Simulation summary

HSE06 run on Gd0.25Y0.75TaO4 (C2/c), random substitutional alloy finished: computed band gap = 5.73 eV
r2SCAN+rVV10 run on Bi2Se2S (R-3m) finished: computed band gap = 0.59 eV
HSE06 run on HgS0.119Te0.881 (P3_221), random substitutional alloy finished: computed band gap = 1.07 eV
HSE06 run on B0.75Al0.25N (P6_3/mmc), random substitutional alloy (remark: The cell didn't keep the structure that is given, since its atoms moved up to 1.1 Å from their sites, so its values are those of a distorted form) finished: computed band gap = 3.92 eV
r2SCAN+rVV10 run on AlAgRb2As2 (Ibam) finished: computed band gap = 1.08 eV
HSE06 run on Y4.5Sc1.5WO12 (R-3), random substitutional alloy finished: computed band gap = 4.66 eV
HSE06 run on Zn0.633Mg0.367O (P6_3mc), random substitutional alloy finished: computed band gap = 3.37 eV
HSE06 run on Pb0.745Ca0.255S (Fm-3m), random substitutional alloy finished: computed band gap = 1.68 eV